First-principles data

nitrogen vacancy near the HfO<sub>2</sub>/GaN(0001) interface, 4.1 Å into the GaN from interface 1 (Ga-face (0001) GaN against HfO<sub>2</sub>), site bonded to 4 Ga by HSE06 hybrid DFT (remark: one site in one model; this method missed its lab check; includes rebonding) => offset ΔQ of the potential energy minima in the configuration coordinate diagram, +1/-1 10.4 amu^½ Å